First-principles data

With DD-r²SCANH with spin-orbit coupling, we obtain for Cu2Al2Se3S [C2] a DD-r²SCANH direct–fundamental gap difference Eg,dir − Eg of 0.00 eV. With DD-r²SCANH with spin-orbit coupling, we obtain for BiScO4 [P2/c] a DD-r²SCANH direct–fundamental gap difference Eg,dir − Eg of 0.03 eV. Calculations on Sr2CuGaO3S [P4/nmm] with DD-r²SCANH with spin-orbit coupling yield a DD-r²SCANH direct–fundamental gap difference Eg,dir − Eg of 0.00 eV. With DD-r²SCANH with spin-orbit coupling, we obtain for Bi2(SeO3)2(SeO4) [C2/c] a DD-r²SCANH direct–fundamental gap difference Eg,dir − Eg of 0.10 eV. With DD-r²SCANH with spin-orbit coupling, we obtain for BaPb3O4 [P-62c] a DD-r²SCANH direct–fundamental gap difference Eg,dir − Eg of 0.00 eV. With DD-r²SCANH with spin-orbit coupling, we obtain for ZnGa4As4S [R3m] a DD-r²SCANH direct–fundamental gap difference Eg,dir − Eg of 0.00 eV. With DD-r²SCANH with spin-orbit coupling, we obtain for MgSb2O6 [P42/mnm] a DD-r²SCANH direct–fundamental gap difference Eg,dir − Eg of 0.00 eV. Calculations on Cu2InAlTe4 [I-4] with DD-r²SCANH with spin-orbit coupling yield a DD-r²SCANH direct–fundamental gap difference Eg,dir − Eg of 0.00 eV. Calculations on spinel ZnRh2O4 with DD-r²SCANH with spin-orbit coupling yield a DD-r²SCANH direct–fundamental gap difference Eg,dir − Eg of 0.00 eV. With DD-r²SCANH with spin-orbit coupling, we obtain for ScSbO4 [Cmmm] a DD-r²SCANH direct–fundamental gap difference Eg,dir − Eg of 0.00 eV. With DD-r²SCANH with spin-orbit coupling, we obtain for SrAl2SiO3N2 [P212121] a DD-r²SCANH direct–fundamental gap difference Eg,dir − Eg of 0.00 eV. With DD-r²SCANH with spin-orbit coupling, we obtain for Mg2Si2AsP3 [C2] a DD-r²SCANH direct–fundamental gap difference Eg,dir − Eg of 0.00 eV. With DD-r²SCANH with spin-orbit coupling, we obtain for calcite LuBO3 [R-3c] a DD-r²SCANH direct–fundamental gap difference Eg,dir − Eg of 0.33 eV. Calculations on NaMgSb [P4/nmm] with DD-r²SCANH with spin-orbit coupling yield a DD-r²SCANH direct–fundamental gap difference Eg,dir − Eg of 0.14 eV. Calculations on Bi7Ta3O18 [P1] with DD-r²SCANH with spin-orbit coupling yield a DD-r²SCANH direct–fundamental gap difference Eg,dir − Eg of 0.14 eV. Calculations on ordered Mg0.25Zn0.75O [Cm] with DD-r²SCANH with spin-orbit coupling yield a DD-r²SCANH direct–fundamental gap difference Eg,dir − Eg of 0.00 eV. Calculations on orthorhombic Ta3N5 with DD-r²SCANH with spin-orbit coupling yield a DD-r²SCANH direct–fundamental gap difference Eg,dir − Eg of 0.21 eV. Calculations on VSbO4 [Pbcn] with DD-r²SCANH with spin-orbit coupling yield a DD-r²SCANH direct–fundamental gap difference Eg,dir − Eg of 0.01 eV. Calculations on perovskite YGaO3 [Pnma] with DD-r²SCANH with spin-orbit coupling yield a DD-r²SCANH direct–fundamental gap difference Eg,dir − Eg of 0.00 eV. With DD-r²SCANH, we obtain for CaMgF4 [C2/c] a DD-r²SCANH direct–fundamental gap difference Eg,dir − Eg of 0.03 eV. Calculations on Ba3Si4P6 [P2_1/m] with DD-r²SCANH with spin-orbit coupling yield a DD-r²SCANH direct–fundamental gap difference Eg,dir − Eg of 0.00 eV. With DD-r²SCANH with spin-orbit coupling, we obtain for Ag2HgSiSeS3 [Cm] a DD-r²SCANH direct–fundamental gap difference Eg,dir − Eg of 0.19 eV. With DD-r²SCANH with spin-orbit coupling, we obtain for ordered CdSe0.5S0.5 [P-4m2] a DD-r²SCANH direct–fundamental gap difference Eg,dir − Eg of 0.00 eV. With DD-r²SCANH with spin-orbit coupling, we obtain for Cu2B2SeS3 [C2] a DD-r²SCANH direct–fundamental gap difference Eg,dir − Eg of 0.00 eV. Calculations on K2PtAs2Se6 [P-3] with DD-r²SCANH with spin-orbit coupling yield a DD-r²SCANH direct–fundamental gap difference Eg,dir − Eg of 0.43 eV. Calculations on Ba3GeO5 [P4/ncc] with DD-r²SCANH with spin-orbit coupling yield a DD-r²SCANH direct–fundamental gap difference Eg,dir − Eg of 0.00 eV. With DD-r²SCANH with spin-orbit coupling, we obtain for alpha-Zn2SiO4 a DD-r²SCANH direct–fundamental gap difference Eg,dir − Eg of 0.00 eV. With DD-r²SCANH with spin-orbit coupling, we obtain for dolomite-type BaTi(BO3)2 [R-3] a DD-r²SCANH direct–fundamental gap difference Eg,dir − Eg of 0.00 eV. Calculations on CuPt-ordered In0.5Ga0.5P with DD-r²SCANH with spin-orbit coupling yield a DD-r²SCANH direct–fundamental gap difference Eg,dir − Eg of 0.00 eV. With DD-r²SCANH with spin-orbit coupling, we obtain for ordered CdTe0.75Se0.25 [Pmm2] a DD-r²SCANH direct–fundamental gap difference Eg,dir − Eg of 0.00 eV. Calculations on CuCdAlTe3 [C222_1] with DD-r²SCANH with spin-orbit coupling yield a DD-r²SCANH direct–fundamental gap difference Eg,dir − Eg of 0.00 eV. Calculations on KPrO2 [R-3m] with DD-r²SCANH (remark: 4f levels left out) yield a DD-r²SCANH direct–fundamental gap difference Eg,dir − Eg of 0.03 eV.